DFT results

monoclinic Bi$_{2}$SO$_{6}$ (C2/c, #15), substitutional H on the O site (site 1 of 3), 2.78% H doping
functional: r²SCAN
net spin moment of the cell: 1 μB

triclinic Al$_{3}$PAsSb (P1, #1), neutral P-site vacancy (site 1 of 2), 48-atom supercell
functional: TPSS
net spin moment of the cell: 1 μB
largest spin moment on one atom: 0.122 μB

CsRhSe2 (P-3m1), neutral Rh interstitial, 36-atom cell
functional: PBEsol+SOC
net spin moment of the cell: 0.973 μB
largest spin moment on one atom: 0.333 μB
largest orbital moment on one atom, in size: 0.038 μB

tetragonal CoMg$_{2}$H$_{5}$, neutral Mg on the Co site, 32-atom supercell
functional: revTPSS
remark: doubtful: the moment doesn't fit the electron count, so bands are partly filled on this k-mesh
net spin moment of the cell: 0.561 μB
largest spin moment on one atom: 0.170 μB

monoclinic TiZrSr$_{2}$O$_{6}$ (C2/m, #12), neutral Zr-site vacancy, 40-atom supercell
functional: r²SCAN+D3(BJ)-ATM
remark: doubtful: the moment doesn't fit the electron count, so bands are partly filled on this k-mesh
net spin moment of the cell: 3.845 μB
largest spin moment on one atom: 0.729 μB

AlN, substitutional Pd on the Al site, 1/36 substitution
functional: GGA-PBEsol
net spin moment of the cell: 3 μB
largest spin moment on one atom: 1.090 μB

monoclinic CuAuK$_{4}$As$_{2}$ (C2/m, #12), substitutional Mg on the Au site, 1/4 substitution
functional: r²SCAN+D3(BJ)
remark: doubtful
net spin moment of the cell: 0.499 μB
largest spin moment on one atom: 0.043 μB

rhombohedral ordered W$_{0.5}$Mo$_{0.5}$Se$_{2}$ (R3m, #160), neutral Mo on the Se site (site 4 of 4), 24-atom supercell
functional: rVV10
net spin moment of the cell: 2 μB
largest spin moment on one atom: 1.536 μB